First-principles data

r2SCAN predicts that YNi2GeSi (space group No. 107) has an E_f of -0.8 eV atom⁻¹.

r2SCAN gives KRuIrO6 (space group P312) an E_f of -1.1 eV atom⁻¹.

r2SCAN predicts that Hf8MoPt2 (space group No. 12) has an E_f of -0.4 eV atom⁻¹.

r2SCAN predicts that RhZn2Al (space group No. 119) has an E_f of -0.5 eV atom⁻¹.

r2SCAN+rVV10 predicts that C8H6BrN3S (space group No. 14) has an E_f of 0.1 eV atom⁻¹.

r2SCAN predicts that Y2Cr3Si4 (space group No. 14) has an E_f of -0.5 eV atom⁻¹.

r2SCAN predicts that Pu2Ir3Al (space group No. 166) has an E_f of -0.9 eV atom⁻¹.

r2SCAN predicts that BaSrMgWO6 (space group No. 216) has an E_f of -3.0 eV atom⁻¹.

r2SCAN predicts that Nb3Mo5 (space group No. 44) has an E_f of -0.1 eV atom⁻¹.

r2SCAN+rVV10 predicts that KAgBiCl5 (space group No. 15) has an E_f of -1.3 eV atom⁻¹.

r2SCAN+rVV10 predicts that La8As3PSe4 (space group No. 166) has an E_f of -2.1 eV atom⁻¹.

r2SCAN+U+rVV10 predicts that (NH4)2VO(P2O7) (space group No. 100) has an E_f of -1.5 eV atom⁻¹.

r2SCAN gives SrCa3Ag (space group Cm) an E_f of -0.1 eV atom⁻¹.

r2SCAN predicts that Pd4SnSe8 (space group F-43m) has an E_f of -0.3 eV atom⁻¹.

r2SCAN gives Ca3Pt3Ge (space group No. 12) an E_f of -0.9 eV atom⁻¹.

r2SCAN gives Cu6GeMoS8 (space group No. 216) an E_f of -0.4 eV atom⁻¹.

r2SCAN+U gives Ba3Cr2PuO9 (space group No. 164) an E_f of -2.9 eV atom⁻¹.

r2SCAN predicts that Hf4NiCuP2 (space group No. 6) has an E_f of -0.9 eV atom⁻¹.

r2SCAN predicts that CaIn5 (space group No. 65) has an E_f of -0.3 eV atom⁻¹.

r2SCAN predicts that Pt12Cu3Ga (space group No. 123) has an E_f of -0.2 eV atom⁻¹.

r2SCAN+rVV10 gives Ba6TeSe3Cl2 (space group No. 12) an E_f of -2.3 eV atom⁻¹.

r2SCAN predicts that LaAu2Al4 (space group Pnma) has an E_f of -0.6 eV atom⁻¹.

r2SCAN+rVV10 gives C10H5BrCl2N2 (space group P21) an E_f of 0.0 eV atom⁻¹.

r2SCAN gives Cu5AgAu4 (space group No. 123) an E_f of 0.0 eV atom⁻¹.

r2SCAN gives Na3Mn2ScSe6 (space group No. 12) an E_f of -1.3 eV atom⁻¹.

r2SCAN gives LiTlSnF4 (space group No. 11) an E_f of -2.4 eV atom⁻¹.

r2SCAN gives CaY2H8 (space group Immm) an E_f of -0.7 eV atom⁻¹.

r2SCAN+U predicts that K2Fe4Cm2O11 (space group No. 65) has an E_f of -2.2 eV atom⁻¹.

r2SCAN predicts that SrCa3Zn8 (space group No. 156) has an E_f of -0.3 eV atom⁻¹.

r2SCAN gives Ru3Rh3Pt (space group No. 176) an E_f of 0.0 eV atom⁻¹.

r2SCAN+U+rVV10 gives BiW2O2Cl8 (space group P-1) an E_f of -1.3 eV atom⁻¹.

r2SCAN gives Ba2Au4In3Ge (space group No. 115) an E_f of -0.6 eV atom⁻¹.